Q: What does r²SCAN ΔSCF on r²SCAN+rVV10 geometries give for a surface Hf atom (bonded to 6 O, and to Se of the adsorbate; 1.7 Å below the adsorbate-free surface's top heavy atom) beside reacted H2Se (split into HSe (on Hf) and H (on O)) on hydroxylated (-111) face of monoclinic-phase HfO2 bearing 2.3 terminal and 2.3 bridging OH groups per square nanometer (adsorbed at an areal density of 0.76/nm²) (remark: its lab check passed, but had no case like this; its calibration, in a metal, may not carry over; other products may be lower; less sure for a transition metal in a compound)?
A: The BE(Hf 4f7/2) relative to E_vac of the surface prior to adsorption (single-line experimental calibration) is 21.29 eV.